Simulation summary

With DFT (PBE), we obtain for tetragonal Al5CuMoW (P4/mmm) a density of states within about 0.4 eV of the Fermi level of 0.158 states/eV per atom.
With DFT (PBEsol), we obtain for a (100)-oriented monoclinic In2Sc3N5 surface (C2/m) (film thickness 9.3 Å) a calculated smallest direct gap of 0.150 eV.